Calculated properties

[LAK on r2SCAN geometries] low-density amorphous InGaZnO4 (5.53 g/cm³), O atom (bonded to 1 In and 2 Zn; 2.68 Å from the defect) at interstitial H (charge +1; as a hydroxyl; nearest metals Zn at 2.4 Å, Zn at 2.4 Å, Zn at 2.4 Å, Ga at 2.4 Å and In at 2.7 Å) (remark: such values missed their lab check; a learned potential made the glass): quadrupole coupling C_Q of ¹⁷O = 5.30 MHz